Computed values

When VWRu (P4/nmm) is calculated with DFT-r2SCAN, the states at the Fermi level per eV per atom of its element (V 3d) is 0.52, the states at the Fermi level per eV per atom of its element (W 5d) is 0.24 and the states at the Fermi level per eV per atom of its element (Ru 4d) is 0.78.

We ran DFT-r2SCAN on Cu1 P1 Zr1 (P-6m2) and found that its states at the Fermi level per eV per atom of its element (Zr 4d) is 0.25, its states at the Fermi level per eV per atom of its element (Cu 3d) is 0.037 and its states at the Fermi level per eV per atom of its element (P 3p) is 0.023.

We ran DFT-r2SCAN on Mg1 Pd2 Pt4 (C2/m) and found that its states at the Fermi level per eV per atom of its element (Pd 4d) is 1.22 and its states at the Fermi level per eV per atom of its element (Pt 5d) is 1.19.

When Au5 In1 Sc6 (Immm) is calculated with DFT-r2SCAN, the states at the Fermi level per eV per atom of its element (Sc 3d) is 0.77, the states at the Fermi level per eV per atom of its element (Au 5d) is 0.091, the states at the Fermi level per eV per atom of its element (In 5s) is 0.033 and the states at the Fermi level per eV per atom of its element (In 5p) is 0.37.

We ran DFT-r2SCAN on As2 Ba1 Ta2 (I4/mmm) and found that its states at the Fermi level per eV per atom of its element (Ba 5d) is 0.15, its states at the Fermi level per eV per atom of its element (Ta 5d) is 0.73, its states at the Fermi level per eV per atom of its element (As 4s) is 0.016 and its states at the Fermi level per eV per atom of its element (As 4p) is 0.18.

We ran DFT-r2SCAN on Hf1 Sn3 Ti12 (Pmmm) and found that its states at the Fermi level per eV per atom of its element (Hf 5d) is 0.46, its states at the Fermi level per eV per atom of its element (Ti 3d) is 0.81, its states at the Fermi level per eV per atom of its element (Sn 5s) is 0.014 and its states at the Fermi level per eV per atom of its element (Sn 5p) is 0.14.

We ran DFT-r2SCAN on Ca12 Pd6 Sn1 (Im-3) and found that its states at the Fermi level per eV per atom of its element (Ca 3d) is 0.28, its states at the Fermi level per eV per atom of its element (Pd 4d) is 0.080, its states at the Fermi level per eV per atom of its element (Sn 5s) is 0.005 and its states at the Fermi level per eV per atom of its element (Sn 5p) is 0.28.

We ran r²SCAN+U on F1 Mn4 O7 (P1) and found that its states at the Fermi level per eV per atom of its element (Mn 3d) is 0.047, its states at the Fermi level per eV per atom of its element (O 2p) is 0.021 and its states at the Fermi level per eV per atom of its element (F 2p) is 0.015.

We ran DFT-r2SCAN on Zr6As2N (C2/m) and found that its states at the Fermi level per eV per atom of its element (Zr 4d) is 0.75, its states at the Fermi level per eV per atom of its element (As 4s) is 0.011, its states at the Fermi level per eV per atom of its element (As 4p) is 0.056 and its states at the Fermi level per eV per atom of its element (N 2p) is 0.064.

When BiWO4 (Cmcm) is calculated with r²SCAN+U, the states at the Fermi level per eV per atom of its element (Bi 6s) is 0.00, the states at the Fermi level per eV per atom of its element (Bi 6p) is 0.031, the states at the Fermi level per eV per atom of its element (W 5d) is 0.30 and the states at the Fermi level per eV per atom of its element (O 2p) is 0.037.

When TiNbGa6 (P4/mmm) is calculated with DFT-r2SCAN, the states at the Fermi level per eV per atom of its element (Ti 3d) is 0.67, the states at the Fermi level per eV per atom of its element (Nb 4d) is 0.49, the states at the Fermi level per eV per atom of its element (Ga 4s) is 0.007 and the states at the Fermi level per eV per atom of its element (Ga 4p) is 0.066.

When Ca2 Ga1 Ir2 Zn3 (Cm) is calculated with DFT-r2SCAN, the states at the Fermi level per eV per atom of its element (Ca 3d) is 0.26, the states at the Fermi level per eV per atom of its element (Ir 5d) is 0.39, the states at the Fermi level per eV per atom of its element (Zn 3d) is 0.010, the states at the Fermi level per eV per atom of its element (Ga 4s) is 0.062 and the states at the Fermi level per eV per atom of its element (Ga 4p) is 0.43.

When Al4 Ni2 Zn1 Zr1 (I4/mmm) is calculated with DFT-r2SCAN, the states at the Fermi level per eV per atom of its element (Zr 4d) is 1.03, the states at the Fermi level per eV per atom of its element (Ni 3d) is 0.50, the states at the Fermi level per eV per atom of its element (Zn 3d) is 0.018 and the states at the Fermi level per eV per atom of its element (Al 3p) is 0.20.

We ran DFT-r2SCAN on Pd3 Se4 (Fd-3m) and found that its states at the Fermi level per eV per atom of its element (Pd 4d) is 0.38 and its states at the Fermi level per eV per atom of its element (Se 4p) is 0.45.

We ran DFT-r2SCAN on Ag1 Au1 Cu1 (P2₁/m) and found that its states at the Fermi level per eV per atom of its element (Cu 3d) is 0.093, its states at the Fermi level per eV per atom of its element (Ag 4d) is 0.039 and its states at the Fermi level per eV per atom of its element (Au 5d) is 0.068.

We ran DFT-r2SCAN on Ga4 In1 Pt1 (P2₁/m) and found that its states at the Fermi level per eV per atom of its element (Pt 5d) is 0.17, its states at the Fermi level per eV per atom of its element (In 5s) is 0.10, its states at the Fermi level per eV per atom of its element (In 5p) is 0.21, its states at the Fermi level per eV per atom of its element (Ga 4s) is 0.079 and its states at the Fermi level per eV per atom of its element (Ga 4p) is 0.23.

We ran DFT-r2SCAN on Ga12 Mg1 Sc3 (P4/mmm) and found that its states at the Fermi level per eV per atom of its element (Sc 3d) is 0.60, its states at the Fermi level per eV per atom of its element (Ga 4s) is 0.13 and its states at the Fermi level per eV per atom of its element (Ga 4p) is 0.26.

When Hf2 Pd4 Sb4 Zr1 (Pm) is calculated with DFT-r2SCAN, the states at the Fermi level per eV per atom of its element (Hf 5d) is 0.29, the states at the Fermi level per eV per atom of its element (Zr 4d) is 0.29, the states at the Fermi level per eV per atom of its element (Pd 4d) is 0.080, the states at the Fermi level per eV per atom of its element (Sb 5s) is 0.008 and the states at the Fermi level per eV per atom of its element (Sb 5p) is 0.092.

We ran DFT-r2SCAN on Cu2 Pt8 Ti1 (C2/m) and found that its states at the Fermi level per eV per atom of its element (Ti 3d) is 0.59, its states at the Fermi level per eV per atom of its element (Pt 5d) is 0.84 and its states at the Fermi level per eV per atom of its element (Cu 3d) is 0.20.

We ran DFT-r2SCAN on HfNbRu2 (P4/mmm) and found that its states at the Fermi level per eV per atom of its element (Hf 5d) is 0.21, its states at the Fermi level per eV per atom of its element (Nb 4d) is 1.22 and its states at the Fermi level per eV per atom of its element (Ru 4d) is 0.75.

We ran DFT-r2SCAN on CdCrSnS4 (Imma) and found that its states at the Fermi level per eV per atom of its element (Cd 4d) is 0.003, its states at the Fermi level per eV per atom of its element (Cr 3d) is 0.63, its states at the Fermi level per eV per atom of its element (Sn 5s) is 0.27, its states at the Fermi level per eV per atom of its element (Sn 5p) is 0.039 and its states at the Fermi level per eV per atom of its element (S 3p) is 0.14.

When Ba2 C1 Fe4 P3 (Amm2) is calculated with DFT-r2SCAN, the states at the Fermi level per eV per atom of its element (Ba 5d) is 0.18, the states at the Fermi level per eV per atom of its element (Fe 3d) is 0.55, the states at the Fermi level per eV per atom of its element (C 2p) is 0.13 and the states at the Fermi level per eV per atom of its element (P 3p) is 0.12.

We ran DFT-r2SCAN on Au2 Sc1 Sr1 (Fm-3m) and found that its states at the Fermi level per eV per atom of its element (Sr 4d) is 0.64, its states at the Fermi level per eV per atom of its element (Sc 3d) is 1.33 and its states at the Fermi level per eV per atom of its element (Au 5d) is 0.11.

We ran DFT-r2SCAN on CrNi2Rh5 (I4/mmm) and found that its states at the Fermi level per eV per atom of its element (Cr 3d) is 0.81, its states at the Fermi level per eV per atom of its element (Ni 3d) is 1.18 and its states at the Fermi level per eV per atom of its element (Rh 4d) is 0.85.

We ran DFT-r2SCAN on Y3FeSe (P21/m) and found that its states at the Fermi level per eV per atom of its element (Y 4d) is 0.54, its states at the Fermi level per eV per atom of its element (Fe 3d) is 0.52 and its states at the Fermi level per eV per atom of its element (Se 4p) is 0.056.

When Ge2 Se3 Te1 Y6 (C2/m) is calculated with r²SCAN+rVV10, the states at the Fermi level per eV per atom of its element (Y 4d) is 0.46, the states at the Fermi level per eV per atom of its element (Ge 4s) is 0.002, the states at the Fermi level per eV per atom of its element (Ge 4p) is 0.091, the states at the Fermi level per eV per atom of its element (Te 5s) is 0.003, the states at the Fermi level per eV per atom of its element (Te 5p) is 0.073 and the states at the Fermi level per eV per atom of its element (Se 4p) is 0.050.

When Bi1 Ge1 Te3 (P2₁/m) is calculated with r²SCAN+rVV10, the states at the Fermi level per eV per atom of its element (Bi 6s) is 0.044, the states at the Fermi level per eV per atom of its element (Bi 6p) is 0.074, the states at the Fermi level per eV per atom of its element (Ge 4s) is 0.20, the states at the Fermi level per eV per atom of its element (Ge 4p) is 0.11, the states at the Fermi level per eV per atom of its element (Te 5s) is 0.007 and the states at the Fermi level per eV per atom of its element (Te 5p) is 0.37.

We ran DFT-r2SCAN on Ag2 Pd3 Pt4 (P3m1) and found that its states at the Fermi level per eV per atom of its element (Pd 4d) is 1.20, its states at the Fermi level per eV per atom of its element (Pt 5d) is 1.16 and its states at the Fermi level per eV per atom of its element (Ag 4d) is 0.050.

We ran DFT-r2SCAN on La5 Sn2 (C2/c) and found that its states at the Fermi level per eV per atom of its element (La 5d) is 1.08, its states at the Fermi level per eV per atom of its element (La 4f) is 0.11, its states at the Fermi level per eV per atom of its element (Sn 5s) is 0.019 and its states at the Fermi level per eV per atom of its element (Sn 5p) is 0.25.

We ran r²SCAN+rVV10 on Ga1 Se5 Sr2 Te1 (Cmc2₁) and found that its states at the Fermi level per eV per atom of its element (Sr 4d) is 0.020, its states at the Fermi level per eV per atom of its element (Ga 4s) is 0.045, its states at the Fermi level per eV per atom of its element (Ga 4p) is 0.042, its states at the Fermi level per eV per atom of its element (Te 5s) is 0.005, its states at the Fermi level per eV per atom of its element (Te 5p) is 0.23 and its states at the Fermi level per eV per atom of its element (Se 4p) is 0.046.

When Mo1 Ru1 V2 (P4/mmm) is calculated with DFT-r2SCAN, the states at the Fermi level per eV per atom of its element (V 3d) is 0.43, the states at the Fermi level per eV per atom of its element (Mo 4d) is 0.19 and the states at the Fermi level per eV per atom of its element (Ru 4d) is 0.21.

We ran DFT-r2SCAN on Ca2 Pt1 Zn3 (P6₃/mmc) and found that its states at the Fermi level per eV per atom of its element (Ca 3d) is 0.57, its states at the Fermi level per eV per atom of its element (Pt 5d) is 0.15 and its states at the Fermi level per eV per atom of its element (Zn 3d) is 0.008.